Computed values

[r2SCAN on HSE06 geometries] MgO (Fm-3m), vacancy of Mg, charge +2, spin 2, about D4h symmetry, nucleus: Mg with 6 O at 2.07 to 2.14 Å, 2.14 Å from the atom with the most spin, mean of 8 alike (remark: HSE06, which gave the structure, may spread the hole too far): magnesium-25 quadrupole coupling constant eQV_zz/h = 1.66 MHz, N↑ − N↓ in the atom's Voronoi cell = -0.007 electrons
[r2SCAN+rVV10] amorphous SiO2, one CH4 molecule, at one cell's lowest site, centred 3.51 Å from the nearest atom of the undisturbed glass, closest contact H to O 2.87 Å, at rest (remark: a learned potential made the glass): 7th largest harmonic wavenumber of the guest species with the host immobilized = 1310 cm^-1, 8th largest harmonic wavenumber of the guest species with the host immobilized = 1310 cm^-1, 9th largest harmonic wavenumber of the guest species with the host immobilized = 1300 cm^-1, 10th largest harmonic wavenumber of the guest species with the host immobilized = 150 cm^-1, 11th largest harmonic wavenumber of the guest species with the host immobilized = 70 cm^-1
[LAK on r2SCAN geometries] amorphous InGaZnO4, Zn atom (bonded to 3 O and 1 H; to 4 O without the defect; 1.99 Å from the defect) at an O vacancy holding one H (charge +1; as H on metal; the missing O was bonded to 1 In and 3 Zn; nearest metals Zn at 1.8 Å, Zn at 2.0 Å, In at 2.2 Å, Zn at 2.6 Å and Ga at 3.3 Å) (remark: such values missed their lab check; a learned potential made the glass): C_Q(⁶⁷Zn) = 36.5 MHz
[ωB97M-V//ωB97X-D3(BJ)] gas-phase dissociative ionization e⁻ + GeMe(NH2) → GeMe⁺ + NH2 + 2 e⁻ (remark: not checked against measurements): thermochemical threshold at 0 K = 10.66 eV
[ωB97M-V//ωB97X-D3(BJ)] gas-phase ion-pair formation e⁻ + ZnCl(NEtMe) → ZnCl⁻ + NEtMe⁺ (rearranged) + e⁻ (remark: not checked against measurements): thermochemical threshold at 0 K = 5.91 eV
[DD-PBE0 + transition-state theory with r2SCAN prefactors] an O vacancy in amorphous In-Zn oxide (In:Zn = 2:1), mean over sites (remark: a learned potential made the glass; not checked against measurements): log10 of the vacancy hop rate (s⁻¹), lowest-barrier hop, charge state +2, 100 °C = 4.5, log10 of the vacancy hop rate (s⁻¹), lowest-barrier hop, charge state +2, 250 °C = 7.0, log10 of the vacancy hop rate (s⁻¹), lowest-barrier hop, charge state +2, 400 °C = 8.2
[r2SCAN+rVV10] Ti6 cluster adsorbed on the bare (100) surface of distorted cubic TaN, unreacted with the surface (remark: this method missed its lab check; a larger cell may hold a lower, longer shape; rests on an intact structure that is metastable against reacting with the surface; the slab's magnetism may be an artefact; a soft, vacancy-free slab, unlike the real crystal): energy of the heaped or upright form less the flat-lying form = 1.33 eV
[r2SCAN] niobium metal (Im-3m), substitutional Mn atom (remark: it's magnetic in only some functionals): defect relaxation volume (216-site supercell) = -4.2 Å^3, shortest defect–Nb distance = 2.86 Å, Q_Bader(Mn), defect atom = -0.36 e, m_loc(Mn defect), sign relative to the total moment of the cell = 3.34 μ_B